Computed values

* melt-quenched amorphous InGaZnO4 (quench rate 3 K/ps), O atom (bonded to 1 In and 2 Ga; 3.57 Å from the defect) at an O vacancy holding one H (charge +1; as H on metal; the missing O was bonded to 1 In and 2 Ga; nearest metals Ga at 1.5 Å, Ga at 2.0 Å, In at 2.5 Å, In at 3.2 Å and Ga at 3.6 Å): r2SCAN (remark: such values missed their lab check; a learned potential made the glass; includes a lasting rearrangement of the glass) ¹⁷O quadrupole coupling constant (C_Q) 4.83 MHz, EFG tensor asymmetry 0.41